Compound, Space group, Case, Functional, Remark, Result, observed
Ca2InN, Cmcm, (041) face, r2SCAN, -, vacuum work function 3.03 eV, -
Zr2InC MAX phase, -, -, "phonons alone in r²SCAN, at 300 K", -, r2SCAN electron mean free path at 300 K 14.3 nm, -
DyIrGe, Pnma, -, anisotropic Eliashberg theory in PBEsol, -, Tc obtained by solving the anisotropic Eliashberg equations 0.1 K, -
Ca6Sn2NF, Fm-3m, -, r2SCAN, -, incompressibility 50 GPa, -
Ba3SrNb2O9, P-3m1, -, r2SCAN, -, ε∞ (r2SCAN) 4.23, -
NaNdFeWO6, P21, -, r2SCAN, -, average volume per atom 11.9 Å3/atom, -
RhCuGa2, Cmme, -, "phonons alone in r²SCAN, at 300 K", -, "electron MFP at 300 K (r²SCAN, incl. SOC correction if any) 36.9 nm; resistivity due to phonon scattering at 300 K, calculated with the r2SCAN functional and any correction for spin-orbit interaction 24.87 uOhm cm", -
ordered Mg0.5Zn0.5S, P-4m2, -, HSE06, -, calculated E_gap 3.76 eV, -
Ba2CaWO6 (barium calcium tungstate), I4/m, -, r2SCAN, -, magnetization M 0.00 Bohr magnetons per atom, -
ordered CuIn0.5Al0.5S2, I-4, -, "derived from AMSET without the carriers' screening of phonons (r²SCAN's bands fitted to HSE06's, with spin-orbit coupling), and from the phonons' Boltzmann equation (r²SCAN)", -, peak p-type ZT at 900 K with the lattice thermal conductivity scaled from 300 K 0.777, -
Mn2Pt5Ge, Pbam, -, r²SCAN+rVV10, -, heat of formation -0.59 eV atom⁻¹, -
Y2RuCd, P4/mmm, -, r²SCAN+rVV10, -, incompressibility 80 GPa, -
ordered CdTe0.25Se0.75, Pmm2, -, r²SCAN+rVV10, -, rigidity modulus 14 GPa; E 39 GPa, -
tetragonal cesium azide, I4/mcm, -, r²SCANh, -, average volume per atom 21.8 Å3/atom, -
Tb2NiMnO6, P21/c, -, r²SCAN+U, 4f levels left out, calculated E_gap 2.09 eV, -
CuPO3F, P21/c, -, r²SCAN+U, -, rigidity modulus 21 GPa; E 50 GPa, -
Sc2Ti2N3, C2/m, -, PBEsol with the coupling to phonons, -, electronic specific heat coefficient γ 9.21 mJ/(mol K²), -
ScZr3N4, Cmmm, -, r2SCAN, -, magnetization M 0.00 Bohr magnetons per atom, -
Y2FeCrO6, P21/c, (11-3) surface, r²SCAN+U, -, surface energy per unit area 1.51 J/m^2, -
Sr3Sc4O9, R32, -, r2SCAN, -, magnetization M 0.00 Bohr magnetons per atom, -
Ba7W4O19, C2/m, -, HSE06, -, average volume per atom 14.9 Å3/atom, -
Sc2BiO, P4/nmm, (113) face, r2SCAN, perhaps lowered by a distortion, surface energy per unit area 0.17 J/m^2, -
cubic La2O3, Ia-3, -, r²SCAN+rVV10, -, heat of formation -3.72 eV atom⁻¹, "La2O3 (A-type hexagonal, P-3m1): formation enthalpy -1793.7 kJ/mol"
InZr4N3, P63/mmc, -, r2SCAN, -, transport spin polarisation Pt (negative for minority spin) 0.00 %; smallest principal plasma frequency 2.41 eV; largest principal plasma frequency 2.56 eV; ρ0λ 31.9 10⁻¹⁶ Ω m²; ρ0λ along the optimal transport axis 30.1 10⁻¹⁶ Ω m²; ρλ figure of merit along the least favorable axis 32.9 10⁻¹⁶ Ω m², -